Simulation summary

Within harmonic transition-state theory on RPBE//rev-vdW-DF2, the reaction NbCp2* → Nb(cyclo[CCHCHCHCH])(Cp)* + H* on Si-terminated NbSi2(10-12) is found to have a log10 of the forward rate constant in s⁻¹ (200 °C) of 12.9, a log10 of the forward rate constant in s⁻¹ (300 °C) of 13.0, a log10 of the forward rate constant in s⁻¹ (400 °C) of 13.1 and a log10 of the backward rate constant in s⁻¹ (300 °C, per site at unit coverages) of 5.1.
Within harmonic transition-state theory on optB88-vdW//rev-vdW-DF2, the CH$_3$C(C)C(C)CH$_2$* + O* → CH$_2$C(C)C(C)CH$_2$* + OH* step on the (0001) surface of Ru (remark: the same calculation in rev-vdW-DF2 missed its lab check on barriers) is found to have a log10 of the forward rate constant in s⁻¹ (200 °C, per site at unit coverages) of -3.4, a log10 of the forward rate constant in s⁻¹ (300 °C, per site at unit coverages) of -0.6, a log10 of the forward rate constant in s⁻¹ (400 °C, per site at unit coverages) of 1.4 and a log10 of the backward rate constant in s⁻¹ (300 °C, per site at unit coverages) of 6.1.
Within harmonic transition-state theory on optB88-vdW//rev-vdW-DF2, the reaction Rh(C2H4)2(Cp)* + H* → Rh(C2H4)2* + CpH* on Rh(111) precovered with 5.1 H per nm² (surface cell area 1.57 nm²) (remark: the same calculation in rev-vdW-DF2 missed its lab check on clean surfaces' barriers; the barrier may be too low, as DFT didn't follow the whole path; DFT didn't follow the whole path; may be too fast, as any rise to the separated fragments isn't counted) is found to have a log10 of the forward rate constant in s⁻¹ (200 °C, per site at unit coverages) of 2.9, a log10 of the forward rate constant in s⁻¹ (300 °C, per site at unit coverages) of 4.7 and a log10 of the forward rate constant in s⁻¹ (400 °C, per site at unit coverages) of 6.0.
the dissociation of adsorbed AlH(CH$_3$)F into adsorbed Al(CH$_3$)F and H on the Al/Ir-terminated IrAl(110) surface was studied in harmonic transition-state theory on rev-vdW-DF2 (remark: this method missed its lab check on barriers; a bond is so stretched that an adsorbate may be little more than its pieces; no saddle was found on the path), where its log10 of the forward rate constant in s⁻¹ (200 °C) equals 11.6, its log10 of the forward rate constant in s⁻¹ (300 °C) equals 12.0 and its log10 of the forward rate constant in s⁻¹ (400 °C) equals 12.3.
the reaction MoO2Cl* → MoOCl* + O* on Mo/Si-terminated tetragonal MoSi2(110) was studied in harmonic transition-state theory on optB88-vdW//rev-vdW-DF2 (remark: the same calculation in rev-vdW-DF2 missed its lab check on barriers), where its log10 of the forward rate constant in s⁻¹ (200 °C) equals 9.7, its log10 of the forward rate constant in s⁻¹ (300 °C) equals 10.1, its log10 of the forward rate constant in s⁻¹ (400 °C) equals 10.4 and its log10 of the backward rate constant in s⁻¹ (300 °C, per site at unit coverages) equals 7.4.
the reaction CH3NH* → CH2NH* + H* on Si-terminated MnP-type RhSi(011) (axes b < a < c) was studied in harmonic transition-state theory on RPBE//rev-vdW-DF2, where its log10 of the forward rate constant in s⁻¹ (200 °C) equals 2.3, its log10 of the forward rate constant in s⁻¹ (300 °C) equals 4.0, its log10 of the forward rate constant in s⁻¹ (400 °C) equals 5.1 and its log10 of the backward rate constant in s⁻¹ (300 °C, per site at unit coverages) equals 12.5.
Within harmonic transition-state theory on r2SCAN+rVV10//rev-vdW-DF2, dissociation of adsorbed CH$_3$NH into CH$_3$N* and H* on Si-terminated Mo$_5$Si$_3$(110) (remark: the same calculation in rev-vdW-DF2 missed its lab check on barriers) is found to have a log10 of the forward rate constant in s⁻¹ (200 °C) of 1.0, a log10 of the forward rate constant in s⁻¹ (300 °C) of 3.2, a log10 of the forward rate constant in s⁻¹ (400 °C) of 4.7 and a log10 of the backward rate constant in s⁻¹ (300 °C, per site at unit coverages) of -1.2.
Within harmonic transition-state theory on r2SCAN+rVV10//rev-vdW-DF2, SiH(CH$_3$)$_2$* dissociation into SiHCH$_3$* and CH$_3$* on Ni(111) (remark: the same calculation in rev-vdW-DF2 missed its lab check on barriers) is found to have a log10 of the forward rate constant in s⁻¹ (200 °C) of 5.7, a log10 of the forward rate constant in s⁻¹ (300 °C) of 6.8, a log10 of the forward rate constant in s⁻¹ (400 °C) of 7.6 and a log10 of the backward rate constant in s⁻¹ (300 °C, per site at unit coverages) of 6.4.
Within harmonic transition-state theory on r2SCAN+rVV10//rev-vdW-DF2, the reaction Sc(acac)3* → Sc(CH3C(O)CHC(CH2)O)(acac)2* + H* on Al/Sc-terminated Al3Sc(111) (acac: acetylacetonate) (remark: the same calculation in rev-vdW-DF2 missed its lab check on barriers) is found to have a log10 of the forward rate constant in s⁻¹ (200 °C) of 6.0, a log10 of the forward rate constant in s⁻¹ (300 °C) of 7.0, a log10 of the forward rate constant in s⁻¹ (400 °C) of 7.7, a log10 of the backward rate constant in s⁻¹ (300 °C, per site at unit coverages) of 4.9 and a log10 of the reaction probability per collision from the gas (300 °C) of 0.0.
the reaction N2H4* + Cl* → NH2NH* + HCl* on Ir(111) was studied in harmonic transition-state theory on r2SCAN+rVV10//rev-vdW-DF2 (remark: the same calculation in rev-vdW-DF2 missed its lab check on barriers; a lower minimum lies just before the saddle), where its log10 of the forward rate constant in s⁻¹ (200 °C, per site at unit coverages) equals 0.6, its log10 of the forward rate constant in s⁻¹ (300 °C, per site at unit coverages) equals 3.0 and its log10 of the forward rate constant in s⁻¹ (400 °C, per site at unit coverages) equals 4.7.
Within harmonic transition-state theory on rev-vdW-DF2, cyclo[CCHCH(O)CH$_2$CH$_2$CH]* + * → cyclo[CCCH$_2$CH$_2$CH(O)CH]* + H* over W(110) (remark: this method missed its lab check on barriers) is found to have a log10 of the forward rate constant in s⁻¹ (200 °C) of 11.0, a log10 of the forward rate constant in s⁻¹ (300 °C) of 11.4, a log10 of the forward rate constant in s⁻¹ (400 °C) of 11.7 and a log10 of the backward rate constant in s⁻¹ (300 °C, per site at unit coverages) of 2.7.
Within harmonic transition-state theory on rev-vdW-DF2, the dissociation of adsorbed CH$_3$CH(CH$_3$)CH$_3$ into adsorbed CH$_3$CH(CH$_2$)CH$_3$ and H on the Al/Ni-terminated NiAl(110) surface (remark: this method missed its lab check on barriers) is found to have a log10 of the forward rate constant in s⁻¹ (200 °C) of -1.1, a log10 of the forward rate constant in s⁻¹ (300 °C) of 1.2, a log10 of the forward rate constant in s⁻¹ (400 °C) of 2.9, a log10 of the backward rate constant in s⁻¹ (300 °C, per site at unit coverages) of 7.3 and a log10 of the reaction probability per collision from the gas (300 °C) of -11.0.
the reaction SiCH2CHCH2* → CH2CHCH2* + Si* on Si-terminated PtSi(011) (axes b < a < c) was studied in harmonic transition-state theory on rev-vdW-DF2 (remark: this method missed its lab check on barriers), where its log10 of the forward rate constant in s⁻¹ (200 °C) equals 6.4, its log10 of the forward rate constant in s⁻¹ (300 °C) equals 7.7, its log10 of the forward rate constant in s⁻¹ (400 °C) equals 8.6 and its log10 of the backward rate constant in s⁻¹ (300 °C, per site at unit coverages) equals 8.9.
Within harmonic transition-state theory on RPBE//rev-vdW-DF2, the surface step SiH$_4$* + F* → SiH$_3$* + HF* on an Mo(110) slab carrying 7.1 preadsorbed F atoms per nm² (surface cell area 1.12 nm²) (remark: the layer rearranges into a higher form than its reference, and a lower one may exist; an adsorbed state may be short-lived; it may split as it lands; only an estimate, as no saddle converged) is found to have a log10 of the forward rate constant in s⁻¹ (200 °C, per site at unit coverages) of 0.4, a log10 of the forward rate constant in s⁻¹ (300 °C, per site at unit coverages) of 2.7 and a log10 of the forward rate constant in s⁻¹ (400 °C, per site at unit coverages) of 4.3.
Within harmonic transition-state theory on rev-vdW-DF2, the reaction TaI* + H* → Ta* + HI* on Al-terminated Al$_3$Ta(110) (remark: this method missed its lab check on barriers; a lower minimum lies just before the saddle) is found to have a log10 of the forward rate constant in s⁻¹ (200 °C, per site at unit coverages) of -8.4, a log10 of the forward rate constant in s⁻¹ (300 °C, per site at unit coverages) of -4.5 and a log10 of the forward rate constant in s⁻¹ (400 °C, per site at unit coverages) of -1.7.
the decomposition of surface-bound SiIOH to surface-bound OH and SiI on silicon-terminated tetragonal WSi$_2$(112) was studied in harmonic transition-state theory on rev-vdW-DF2 (remark: this method missed its lab check on barriers), where its log10 of the forward rate constant in s⁻¹ (200 °C) equals 8.4, its log10 of the forward rate constant in s⁻¹ (300 °C) equals 9.1, its log10 of the forward rate constant in s⁻¹ (400 °C) equals 9.6 and its log10 of the backward rate constant in s⁻¹ (300 °C, per site at unit coverages) equals 6.8.